Calculated properties

* 4H-silicon carbide (P63mc, #186), Ge(Si), at the 2b Wyckoff position with 4 C nearest neighbours, average distance 1.89 Å: DFT-r2SCAN Bader charge of the Ge atom in charge state 0 1.52 e
* α-tellurium dioxide, Ge(Te): DFT-r2SCAN Bader charge of the Ge atom in charge state 0 2.45 e, Bader charge of the Ge atom in charge state -2 1.42 e
* tetragonal PTO, Ge(Ti): DFT-r2SCAN (remark: this charge state isn't settled) Bader charge of the Ge atom in charge state +2 2.49 e, Bader charge of the Ge atom in charge state -2 1.44 e
* ordered Hf0.5Zr0.5O2 (P21, #4), Ge(Zr), alloy with ordered site occupancies: DFT-r2SCAN Bader charge of the Ge atom in charge state +2 2.53 e, Bader charge of the Ge atom in charge state 0 2.48 e, Bader charge of the Ge atom in charge state -2 1.41 e
* ordered InAs0.25P0.75 (P-43m, #215), Ge(P), alloy with ordered site occupancies: r2SCAN+rVV10 Bader charge of the Ge atom in charge state 0 -0.50 e, Bader charge of the Ge atom in charge state -1 -0.59 e
* clean (11-20)-oriented GaN surface, neutral Ge atom on Ga's site, in-plane supercell area 1.14 nm²: r2SCAN+rVV10 (remark: the reference has a trapped carrier, so it depends on that one's depth) Bader charge of the Ge atom (in the top atomic layer) 1.51 e, Bader charge of the Ge atom (in the second atomic layer) 2.06 e, Bader charge of the Ge atom (in the third atomic layer) 2.06 e, Bader charge of the Ge atom (in the fourth atomic layer) 2.06 e, Bader charge of the Ge atom (in the fifth atomic layer) 2.06 e
* H-covered diamond(111), neutral Ge atom on C's site, A_cell = 0.88 nm²: r2SCAN+rVV10 (remark: charges from the smooth valence density) Bader charge of the Ge atom (in the top atomic layer) 1.47 e, Bader charge of the Ge atom (in the second atomic layer) 1.58 e, Bader charge of the Ge atom (in the third atomic layer) 1.61 e, Bader charge of the Ge atom (in the fourth atomic layer) 1.63 e, Bader charge of the Ge atom (in the eighth atomic layer) 1.64 e